Relaxed structures from a DFT study of In on Si's site next to Zn on Si's site in Si (Fd-3m)

They can include metastable forms and reference structures, such as a clean host or a free molecule. Learned potentials proposed many of the starting structures, and made any amorphous part.

A periodic cell (InSi254Zn, charge -1), relaxed in r2SCAN:
256
Lattice="-10.8885 10.8885 10.8885 10.8885 -10.8885 10.8885 10.8885 10.8885 -10.8885" pbc="T T T"
Si 14.984 6.772 -6.77
Si 6.805 9.528 -6.804
Si 12.182 9.349 -6.738
Si 10.894 10.854 -5.45
Si 13.611 8.099 -5.392
Si 8.16 8.162 -5.442
Si 5.446 10.892 -5.442
Si 14.971 4.063 -4.065
Si 6.8 6.806 -4.082
Si 4.083 9.53 -4.084
Si 9.519 9.524 -4.075
Si 6.811 12.254 -4.084
Si 12.246 6.766 -4.042
Si 8.166 5.446 -2.722
Si 13.611 5.416 -2.695
Si 5.442 8.168 -2.72
Si 10.886 8.162 -2.716
Si 2.724 10.89 -2.721
Si 8.162 10.888 -2.718
Si 5.448 13.619 -2.72
Si 2.723 16.331 -2.723
Si 4.096 1.395 -1.393
Si 9.528 1.362 -1.362
Si 14.969 1.351 -1.353
Si 6.808 4.084 -1.364
Si 17.689 4.084 -1.36
Si 4.083 6.806 -1.361
Si 9.526 6.806 -1.356
Si 1.37 9.528 -1.353
Si 6.802 9.529 -1.358
Si 4.085 12.253 -1.362
Si 12.25 4.067 -1.343
Si 4.039 17.712 -1.342
Si 2.723 2.774 -0.066
Si 16.333 -0.004 0.004
Si 5.439 0.095 0.005
Si 8.192 2.746 0.001
Si 13.611 2.711 0.012
Si 19.048 2.723 -0.004
Si 5.445 5.442 -0.001
Si 10.901 5.454 0.003
Si 2.725 8.165 0.004
Si 8.164 8.168 0.002
Si 0.01 10.887 0.012
Si 5.442 10.891 0.001
Si 2.725 13.614 0.001
Si 2.626 19.058 0.005
Si 1.293 1.428 1.183
Si 6.837 1.395 1.348
Si 1.326 17.661 1.348
Si 9.519 -1.359 1.364
Si 14.97 -1.362 1.362
Si 12.246 1.354 1.365
Si 17.694 1.362 1.363
Si 4.084 4.08 1.36
Si 9.546 4.101 1.361
Si 14.972 4.082 1.365
Si 1.359 6.804 1.363
Si 6.805 6.806 1.361
Si 12.258 6.813 1.363
Si -1.361 9.526 1.365
Si 4.082 9.528 1.362
Si 9.528 9.53 1.36
Si 1.366 12.252 1.365
Si 6.806 12.253 1.358
Si 4.08 14.979 1.364
Si -1.359 20.414 1.36
Si 16.333 -2.719 2.719
Si 8.159 0.001 2.724
Si 13.61 -0.001 2.722
Si 19.056 -0.004 2.719
Si 0.005 2.715 2.689
Si 10.888 2.722 2.724
Si 16.335 2.723 2.726
Si 5.51 2.774 2.721
Si 2.725 5.442 2.719
Si 13.613 5.445 2.725
Si 8.193 5.47 2.721
Si -0.003 8.163 2.726
Si 5.439 8.165 2.719
Si 10.899 8.178 2.722
Si -2.724 10.885 2.725
Si 2.722 10.888 2.722
Si 8.164 10.89 2.72
Si -0.001 13.609 2.724
Si 5.443 13.614 2.719
Si 2.72 16.339 2.724
Si -0.053 18.988 2.721
Si 5.439 -2.718 2.818
In 2.684 0.037 2.76
Si 9.528 -4.085 4.085
Si 14.969 -4.076 4.074
Si 6.837 -1.375 4.118
Si 12.246 -1.358 4.077
Si -1.339 1.345 4.068
Si 9.524 1.36 4.083
Si 14.972 1.36 4.083
Si -4.078 4.082 4.089
Si 1.376 4.06 4.068
Si 6.843 4.123 4.086
Si 12.25 4.081 4.083
Si -1.361 6.799 4.089
Si 4.081 6.804 4.085
Si 9.542 6.822 4.083
Si -4.083 9.524 4.088
Si 1.361 9.526 4.083
Si 6.797 9.528 4.074
Si -1.36 12.248 4.083
Si 4.079 12.252 4.077
Si 1.361 14.973 4.083
Si -1.402 17.655 4.086
Si 4.26 1.428 4.151
Si 13.611 -2.711 5.434
Si 10.888 0.001 5.445
Si -2.705 2.712 5.435
Si 2.755 2.715 5.439
Si 8.172 2.726 5.449
Si 13.612 2.72 5.443
Si 0.009 5.426 5.435
Si 5.448 5.449 5.447
Si 10.892 5.445 5.443
Si 2.718 8.163 5.446
Si 8.156 8.168 5.431
Si -5.445 10.885 5.449
Si 0.001 10.886 5.443
Si 5.432 10.887 5.434
Si -2.724 13.606 5.443
Si 2.72 13.609 5.445
Si 8.164 13.608 5.441
Si -0.005 16.325 5.449
Si 8.193 -2.722 5.469
Si 5.51 -0.002 5.497
Si -5.44 5.446 5.453
Si -2.725 8.161 5.453
Si 5.443 16.305 5.469
Si 14.971 -6.788 6.786
Si 6.808 -4.087 6.807
Si 12.25 -4.067 6.79
Si 4.084 -1.363 6.803
Si 9.546 -1.362 6.824
Si 1.376 1.345 6.783
Si 6.843 1.363 6.846
Si 12.25 1.36 6.804
Si -1.361 4.081 6.804
Si 4.085 4.09 6.813
Si 9.532 4.085 6.808
Si 14.97 4.081 6.804
Si -4.096 6.817 6.826
Si 1.355 6.799 6.805
Si 6.804 6.809 6.807
Si 12.247 6.803 6.804
Si -6.808 9.529 6.814
Si -1.36 9.528 6.804
Si 4.079 9.526 6.805
Si 9.508 9.527 6.786
Si 1.361 12.248 6.804
Si 6.787 12.248 6.79
Si -4.082 12.25 6.804
Si -1.364 14.966 6.808
Si 13.611 -5.418 8.139
Si 0.009 2.712 8.149
Si 10.864 8.166 8.14
Si 8.139 10.887 8.139
Si -5.445 13.634 8.14
Si 8.166 -5.445 8.169
Si 5.445 -2.724 8.165
Si 10.901 -2.72 8.177
Si 2.725 -0.004 8.165
Si 8.193 -0.002 8.193
Si 5.448 2.723 8.172
Si 10.892 2.719 8.168
Si -2.726 5.447 8.17
Si 2.721 5.448 8.171
Si 8.163 5.443 8.166
Si -5.46 8.18 8.199
Si -0.009 8.161 8.169
Si 5.441 8.167 8.168
Si -8.169 10.89 8.174
Si -2.721 10.886 8.165
Si 2.719 10.885 8.168
Si 0.001 13.606 8.168
Si 5.441 13.597 8.177
Si 12.246 -6.765 9.489
Si 4.083 -4.084 9.529
Si 9.526 -4.079 9.529
Si 1.359 -1.36 9.527
Si 6.805 -1.362 9.529
Si -1.361 1.366 9.522
Si 4.081 1.362 9.527
Si 9.542 1.36 9.545
Si -4.096 4.103 9.54
Si 1.355 4.082 9.522
Si 6.804 4.084 9.532
Si 12.247 4.081 9.526
Si -1.382 6.817 9.54
Si 4.081 6.807 9.531
Si 9.525 6.801 9.524
Si 1.356 9.524 9.527
Si 6.803 9.527 9.527
Si 12.214 9.514 9.495
Si -4.103 9.571 9.547
Si 9.486 12.252 9.489
Si 10.836 10.886 10.822
Si 5.442 -5.443 10.891
Si 10.886 -5.439 10.885
Si 2.725 -2.719 10.888
Si 8.164 -2.721 10.891
Si -0.002 0.003 10.886
Si 5.439 -0.004 10.888
Si -2.725 2.73 10.884
Si 2.718 2.723 10.886
Si 8.156 2.708 10.891
Si -0.009 5.446 10.884
Si 5.441 5.445 10.891
Si 10.864 5.417 10.889
Si -5.46 5.476 10.903
Si -2.755 8.18 10.903
Si 2.719 8.167 10.89
Si 8.167 8.164 10.887
Si -0.005 10.885 10.889
Zn -6.565 9.286 12.009
Si 9.519 -6.799 12.247
Si 1.361 1.36 12.249
Si 4.079 4.082 12.249
Si 9.508 4.063 12.25
Si 1.356 6.804 12.247
Si 6.803 6.804 12.25
Si 6.802 -4.081 12.252
Si 4.082 -1.362 12.251
Si 6.797 1.351 12.251
Si -1.36 4.081 12.251
Si -4.103 6.823 12.294
Si 8.162 -5.441 13.611
Si 5.442 -2.722 13.614
Si 2.722 -0.001 13.611
Si 0.001 2.72 13.609
Si 5.432 2.711 13.61
Si -2.721 5.442 13.609
Si 2.719 5.445 13.608
Si 8.139 5.416 13.61
Si -0.005 8.166 13.608
Si 4.086 -4.085 14.976
Si 1.366 -1.358 14.975
Si -1.36 1.36 14.971
Si 4.079 1.354 14.975
Si -4.082 4.081 14.973
Si 1.361 4.081 14.971
Si 6.787 4.067 14.971
Si 2.725 -2.722 16.337
Si -0.001 0.001 16.332
Si 2.72 2.722 16.332
Si 0.001 5.445 16.329
Si 5.441 5.454 16.32
Si 1.361 1.36 17.696
Si -1.364 4.085 17.689
Si -0.005 2.726 19.048
